Task: estimate the r2SCAN meta-GGA result for Ge5TeS9 in P-4.
Answer: magnetic moment per atom 0.0 μB per atom

Task: estimate the r2SCAN meta-GGA result for LaNb3O9 in #33.
Answer: atomic volume 12 Å³ per atom

Q: What does r2SCAN meta-GGA give for the (101) surface of chalcopyrite BeSnAs2 in I-42d?
A: The specific surface energy is 0.8 J m-2.

Q: What does r2SCAN+rVV10 give for the (111) face of Ag2CdSnSeS3 in #8?
A: The specific surface energy is 0.5 J m-2.

Q: What does r2SCAN meta-GGA give for TiNi5Pb2 in I4/mmm?
A: The K0 is 60 GPa.

Q: What does r2SCAN+rVV10 give for Zr2In2Si3Te in #63?
A: The area-averaged γ of the equilibrium crystal shape (ECS) is 0.76 J m-2, the relative area of the most exposed facet family in the Wulff construction is 58 %, the flatness of the Wulff polyhedron is 2.9, the crystal elongation from the Wulff construction is 1.06, the sphericity of the equilibrium crystal shape is 0.76 and the ΔEf (5 nm particle) is -0.432 eV atom⁻¹.

Task: estimate the HSE06 hybrid DFT result for a neutral O vacancy in Ti5O(AsO4)6 in #163.
Answer: change in net spin moment caused by a single vacancy 0.00 μB

Task: estimate the r2SCAN meta-GGA result for Zr6SiBr8Cl4 in #2.
Answer: shear modulus 16 GPa and Young's modulus 40 GPa

Q: What does r2SCAN+U+rVV10 give for Ti2O3 in #15?
A: The E_form is -3.1 eV atom⁻¹.
In experiments on Ti2O3 (α, R-3c), the formation enthalpy is -1518 kJ/mol, or -3.1474 eV/atom (298 K).

Task: estimate the r2SCAN meta-GGA result for CaThBi2 in #123.
Answer: E_form -0.9 eV atom⁻¹

Q: What does r2SCAN meta-GGA give for the (02-21) face of CrB2 in #166?
A: The specific surface energy is 2.8 J m-2.

Task: estimate the r2SCAN meta-GGA result for the (010) face of Ni3AuN in #63 (no spin).
Answer: specific surface energy 1.4 J m-2

Q: What does r2SCAN+rVV10 give for the (100) face of Sr3SiO in #62?
A: The specific surface energy is 0.8 J m-2.

Task: estimate the r2SCANh result for Zn16ReP7N24 in #6.
Answer: atomic volume 11 Å³ per atom

Task: estimate the r2SCAN meta-GGA result for Rh in C2/m.
Answer: shear modulus 142 GPa and Young's modulus 362 GPa
As measured, Rh (fcc, Fm-3m) has a shear modulus of 150 GPa (293 K) and a Young's modulus of 378 GPa (293 K, dynamic).

Task: estimate the r2SCAN meta-GGA result for GdAl23Si6O48 in Pm (remark: the magnetic order is undecided).
Answer: magnetic moment per atom 0.1 μB per atom

Task: estimate the r2SCAN meta-GGA result for Hf4GaC3 in #166.
Answer: K0 180 GPa

Task: estimate the r2SCAN meta-GGA result for the (10-11) face of DyCuO2 in #194.
Answer: specific surface energy 1.2 J m-2

Task: estimate the r2SCAN meta-GGA result for Ta12InGa3C8Sb in #156.
Answer: E_form -0.6 eV atom⁻¹

Q: What does HSE06 hybrid DFT give for Cu2Ga2GeSiS8 in #5?
A: The atomic volume is 20 Å³ per atom.

Q: What does r2SCAN meta-GGA give for YThSi2 in Cmcm?
A: The K0 is 96 GPa.

Task: estimate the HSE06 hybrid DFT result for Cs2AgUBr6 in #87.
Answer: calculated band-gap energy 2.6 eV

Task: estimate the HSE06 hybrid DFT result for CdZnBe3S5 in P1.
Answer: calculated band-gap energy 4.4 eV

Q: What does DFT (PBEsol) give for CsRaBiTeO6 in #131?
A: The donor level depth EC − ED (hydrogenic model) is 3.47 meV, the effective Bohr radius of a hydrogenic donor is 58.9 Å and the static relative permittivity εr screening a point charge is 35.5.

Q: What does r2SCAN meta-GGA give for BaYPd2 in #59?
A: The area-averaged γ of the equilibrium crystal shape (ECS) is 0.41 J m-2, the relative area of the most exposed facet family in the Wulff construction is 59 %, the flatness of the Wulff polyhedron is 3.03, the crystal elongation from the Wulff construction is 1.02, the sphericity of the equilibrium crystal shape is 0.74 and the ΔEf (5 nm particle) is -0.599 eV atom⁻¹.

Task: estimate the r2SCAN+rVV10 result for CoTe3 in P2/m.
Answer: magnetic moment per atom 0.0 μB per atom

Q: What does DD-r2SCANH with spin-orbit coupling give for KMo2O4F5 in Pmn21?
A: The excess of the smallest direct bandgap over the fundamental bandgap at the DD-r2SCANH level is 0.94 eV.

Q: What does r2SCAN meta-GGA give for LaHg11 in I41/amd?
A: The atomic volume is 27 Å³ per atom.

Q: What does DFT (PBEsol) give for UBC in #63?
A: The atomic volume is 12 Å³ per atom.

Task: estimate the r2SCAN meta-GGA result for CsU2Pt4 in Immm.
Answer: mass density 13.53 g/cm^3, atomisation energy per atom 5.43 eV atom⁻¹ and DOS at EF 0.749 per eV per atom

Task: estimate the HSE06 hybrid DFT result for Ga2Al4O9 in #158.
Answer: E_form -2.7 eV atom⁻¹

Task: estimate the HSE06 hybrid DFT result for Zn7TlAlGe7As16 in #81.
Answer: atomic volume 23 Å³ per atom